Simulation summary

formula  symmetry  system  method  theoretical band gap [eV]
monoclinic CoNi$_3$Si$_2$  P2$_1$/m  +3.6% biaxial (001) strain at constant perpendicular cell length  GGA-PBEsol  0.0
hexagonal HfMoS$_4$  P$\bar{6}$m2  -  TPSS  0.0